First-principles data

Y8Sn5Bi (space group I-4), neutral Y vacancy (site 1 of 2), 28-atom cell by DFT-r2SCAN -> mean outward NN displacement Δr around the defect -0.035 Å, largest host-atom relaxation distance 0.333 Å
Zr2Ta3WC6 (space group P-3m1), neutral Zr vacancy, 36-atom cell by DFT-r2SCAN -> mean outward NN displacement Δr around the defect 0.073 Å
In2Al5As7 (space group Cm), neutral antisite As on the In sublattice (site 2 of 2), 42-atom cell by DFT-r2SCAN -> mean outward NN displacement Δr around the defect 0.003 Å, largest host-atom relaxation distance 0.068 Å
Rb2PdSSe (space group Imm2), neutral Rb vacancy, 35-atom cell by DFT-r2SCAN -> mean outward NN displacement Δr around the defect -0.031 Å, largest host-atom relaxation distance 0.365 Å